clean Ru(0001), ordered monolayer of the amine C18H39N (R-NH2 → RNH2*, R = octadecyl), 2-molecule cell, 4.54 molecules/nm²; optB88-vdW on rev-vdW-DF2 geometries (remark: not checked against measurements); reaction energy per molecule (from the uncoated surface and the gas, negative if favourable) -3.06 eV